Calculated properties

Formula, Symmetry, Case, Functional, Remark, Electron affinity [eV]
In₂HfO₅ (001) surface, Cmcm, 5.4 Å slab, r2SCAN meta-GGA, -, 3.75
Na₂AgPO₄ (100) surface, I4̄2m, 12.1 Å slab, DFT (PBEsol), -, 3.83
KLaSSe, R3m, "(11-20) surface, 10.8 Å film", r2SCAN meta-GGA, -, 2.10
KHBr₂ (100) surface, I4/mcm, 10.9 Å slab, SCAN, -, 1.80
Rb₂Cd₂OSe₂ (010) surface, C2/m, 4.3 Å slab, DFT (PBEsol), -, 1.66
InGaAsSb, P2221, "(110) surface, 4.3 Å film", HSE12+SOC, -, 3.51
RbHg₂InTe₄ (010) surface, I222, 4.4 Å slab, HISS+SOC, -, 3.07
YScIn₂N₄ (100) surface, I4̄m2, 9.4 Å slab, DFT (PBEsol), -, 3.07
CsBH4, F-43m, "(110) surface, 12.8 Å film", DFT (PBEsol), -, 1.05
famatinite-type InGa₃N₄ (100) surface, -, 9.3 Å slab, DFT (PBEsol), -, 4.08
K₂SCl₄Br₂ (101) surface, I4/m, 5.7 Å slab, HSEsol, -, 3.94
CdHg₂S₂Se (010) surface, Cmc2₁, 10.9 Å slab, DFT (PBEsol), -, 4.88
KGeF₃ (100) surface, P2₁/m, 13.5 Å slab, DFT (PBEsol), -, 1.79
HgZn₄SeTe₄ (010) surface, Cm, 4.3 Å slab, HISS, -, 2.98
distrontium divanadate, -, "(110) surface slab, ca. 12 Å thick, in the ordered crystal's own setting, outermost O sites occupied by S", SOGGA, -, 3.95
Hf2Zr3S7Se3, -, "Sn substituting for Hf (next to 2 S and 4 Se) in a sheet, 1 in 4", vdW-DF-C09, -, 5.69
K₃OBr (100) surface, P4/mbm, 14.5 Å slab, r2SCAN meta-GGA, -, 0.62
double perovskite Sr₂CeIrO₆ (010) surface, -, 8.8 Å slab, HSE06 hybrid DFT, doubtful, 4.01
CsLiTlBi (112̄0) surface, R3m, 7.3 Å slab, HSE06 hybrid DFT, -, 2.50
strontium zirconium trioxide (001) surface, C2/c, 11.1 Å slab, rVV10, -, 2.18
Cs2RbMnO4, Imm2, "(100) surface, 15.7 Å film", r2SCAN meta-GGA, -, 1.50
FrCuO, Cmcm, "(100) surface, 9.1 Å film", DFT (PBEsol), -, 1.93
CsSnSb (112̄0) surface, P6₃mc, 6.7 Å slab, DFT (PBEsol), -, 2.36
AgCrTe₂ (112̄0) surface, R3̄m, 7.9 Å slab, HSE06 hybrid DFT, -, 5.05